{"formula": "4H-silicon carbide", "case": "Au_Si center, 4H polytype, charge -1, spin 1, on the hexagonal site of Si, about Cs symmetry, nucleus: C with 4 Si at 1.87 to 1.89 Å, 4.78 Å from the atom with the most spin, mean of 2 alike", "xc": "HSE06", "remark": "the ground state is unsure", "A_iso(¹³C) [MHz]": 8.60, "dipolar part of the ¹³C hyperfine interaction, (A∥ − A_iso)/2 [MHz]": 1.69, "net spin within the atom's Voronoi cell [electrons]": 0.031, "Ns↑ − Ns↓ in the atom's PAW sphere [electrons]": 0.003, "p-projected spin magnetization within the atom's PAW sphere [electrons]": 0.018}
{"formula": "C", "sg": "Fd-3m", "case": "Be on C's site next to Mg on C's site, charge -1, spin 1/2, about Cs symmetry, nucleus: C with 3 C at 1.49 to 1.51 Å and 1 Mg at 1.94 Å, 2.83 Å from the atom with the most spin, mean of 2 alike", "xc": "r²SCAN on HSE06 geometries", "remark": "in a test radical the isotropic part was over 25% off the all-electron value", "A_iso(¹³C) [MHz]": 31.3, "dipolar part of the ¹³C hyperfine interaction, (A∥ − A_iso)/2 [MHz]": 12.8}